Simulation summary

| compound | system | theory | remark | shortest Sn-Te distance (Sn with 5 neighbors) [Å] | longest Sn-Te distance (Sn with 5 neighbors) [Å] |
|---|---|---|---|---|---|
| monolayer SnTe in the SnS structure | at +4% strain along the zigzag axis with the other axis held, uniform polarization reversal at fixed lattice, at the transition state | r²SCAN+rVV10 | not checked against measurements | 2.89 | 3.53 |